When a Sc-on-Si substitution next to a Be-on-Si substitution (Sc_Si–Be_Si) in 4H-silicon carbide (P63mc, No. 186) (4H polytype, charge 0, spin 1/2, on the quasi-cubic site of Si and the quasi-cubic site of Si, about C1 symmetry, nucleus: C with 1 C at 1.50 Å, 1 Be at 1.89 Å, 2 Si at 1.95 Å and 1 Sc at 2.40 Å, 1.5 Å from the atom with the most spin) is calculated with DD-PBE0 on HSE06 geometries, the carbon-13 contact hyperfine coupling is 22.3 MHz, the anisotropic ¹³C HFC A_aniso (A∥ = A_iso + 2A_aniso) is 22.3 MHz and the N↑ − N↓ in the atom's Voronoi cell is 0.228 electrons.

When substitutional N next to substitutional Al (N_C–Al_C) in cubic C (carbon) (Fd-3m, No. 227) (charge +1, spin 1/2, about Cs symmetry, nucleus: C with 4 C at 1.53 to 1.54 Å, 2.37 Å from the atom with the most spin, mean of 2 alike) is calculated with HSE06 hybrid DFT (remark: probably depends on the cell's size), the carbon-13 contact hyperfine coupling is 7.42 MHz, the anisotropic ¹³C HFC A_aniso (A∥ = A_iso + 2A_aniso) is 4.07 MHz, the N↑ − N↓ in the atom's Voronoi cell is 0.026 electrons, the s-projected spin magnetization within the atom's PAW sphere is 0.002 electrons and the p contribution to the site's PAW-sphere spin magnetisation is 0.019 electrons.